Calculated properties

Calculations on galena (PbS) (Fm-3m) (+0.5% uniaxial strain along [110]) with optB88-vdW yield an energy relative to the unstrained structure of 0.135 meV atom⁻¹ and a σ (uniaxial, tension positive) of 0.308 GPa.

With PET-OMat-S (machine-learned potential), we obtain for hexagonal Al$_2$O$_3$ (alumina) (P6$_3$/mmc) (under 12 GPa) a lattice thermal conductivity (κ$_{xx}$ + κ$_{yy}$ + κ$_{zz}$)/3 at 300 K of 21.66 W/mK, an in-plane (⊥ c) lattice thermal conductivity at 300 K of 21.49 W/mK, a c-axis phonon thermal conductivity κ$_{ph}$ at T = 300 K of 21.99 W/mK and a direction-averaged lattice contribution to the thermal conductivity at 300 K with every element isotopically pure of 21.68 W/mK. Experimentally, Al2O3 (corundum, R-3c) at ambient pressure has a thermal conductivity of 0.3 W/(cm K) (in the basal plane, 298 K). Experimentally, Al2O3 (sapphire, R-3c) at ambient pressure has a thermal conductivity of 35.1 W/(m K) (single crystal, along c, 300 K). Experimentally, Al2O3 (α, R-3c) at ambient pressure has a thermal conductivity of 30 W/(m K) (298 K).

With SCAN, we obtain for ZrAl2Si (Cmcm) a theoretical energy band gap of 0.0 eV.

With HSE06+D3(BJ), we obtain for MoSbBi (I4/mmm) (at 2 GPa) (remark: doubtful) a N(E) within ~0.2 eV of E$_F$ of 0.424 states/eV per atom.